DFT results

compound & symmetry & case & method & result \\
\hline
InGaAs2 & - & PKA on the Ga sublattice, CuAu-ordered zinc blende, PKA bonded to 4 As, 144-atom supercell, 0 K, recoil along [-0.41 -1 -0.02], 41° from the nearest bond direction, impact parameter 1.3 Å to the As atom 4.7 Å ahead & r2SCAN molecular dynamics & max. KE of any other atom (E_PKA = 6.91 eV) 1.4 eV; max. KE of any other atom (E_PKA = 8.29 eV) 1.6 eV; max. KE of any other atom (E_PKA = 9.95 eV) 1.7 eV; max. KE of any other atom (E_PKA = 11.9 eV) 2.0 eV; max. KE of any other atom (E_PKA = 14.3 eV) 3.3 eV; max. KE of any other atom (E_PKA = 17.2 eV) 5.0 eV \\
AlAs & F-43m & PKA on the As sublattice, T = 0 K, N = 144 atoms, CN = 4 (Al), PKA direction [-0.08 -1 -0.75], 33° off the PKA→Al bond vector, impact parameter b = 0.6 Å to As 4.0 Å ahead & r2SCAN molecular dynamics & max. KE of any other atom (E_PKA = 51.4 eV) 17.3 eV \\
MoS2 & - & recoiling S atom, 2H polytype, bonded to 3 Mo, 150-atom cell at 0 K, at r2SCAN+rVV10's lattice, kicked along [-1 0.24 0.76 0.03], 38° from pointing at a bonded neighbour, on a line that passes 0.9 Å from the S atom 3.0 Å ahead & r2SCAN molecular dynamics & max. KE of any other atom (E_PKA = 20.6 eV) 2.6 eV \\
GaN & P63mc & PKA on the N sublattice, wurtzite, PKA bonded to 4 Ga, 192-atom supercell at 0 K, recoil direction [0.11 0.08 -0.19 -1], 10° from the direction to a bonded neighbor, impact parameter 0.3 Å with the Ga atom 1.9 Å ahead & r2SCAN molecular dynamics & max. KE of any other atom (E_PKA = 32.6 eV) 12.4 eV; max. KE of any other atom (E_PKA = 35.7 eV) 13.6 eV \\